First-principles data

AgMg(110)/LiAlO2(100) interface
functional: r2SCAN+rVV10
interface spacing: 1.93 Å

Be(0001) on KBr(110) (rock salt structure)
functional: r2SCAN+rVV10
interface spacing: 2.85 Å

Au(111) on LiGaO2(100) (β-NaFeO2 structure)
functional: r2SCAN+rVV10
interface spacing: 2.57 Å

Sb(0001)/NaF(001) interface
functional: r2SCAN+rVV10
interface spacing: 3.26 Å

Pb(111)/YF3(010) interface
functional: r2SCAN+rVV10
interface spacing: 2.91 Å

Sb(0001) on Sr-ended SrVO3(001) (cubic perovskite structure)
functional: r2SCAN+rVV10
interface spacing: 3.29 Å

Rh(001) on SiO2(0001) (quartz structure)
functional: r2SCAN+rVV10
interface spacing: 3.00 Å

Co(10-10) contact to GeSe monolayer
functional: r2SCAN+rVV10
remark: the sheet didn't stay whole
interface distance d: 1.538 Å

Pt3Sn(111) on LaOBr(001) (matlockite structure)
functional: r2SCAN+rVV10
interface spacing: 3.14 Å

Ru(0001)/BaO-terminated BaTiO3(001) interface
functional: r2SCAN+rVV10
interface spacing: 3.26 Å

MoO3/MoSi2N4 bilayer
functional: r2SCAN+rVV10
remark: unreliable, as it has next to no gap
interlayer separation: 2.802 Å

Au(111)/LaOBr(001) interface
functional: r2SCAN+rVV10
interface spacing: 3.15 Å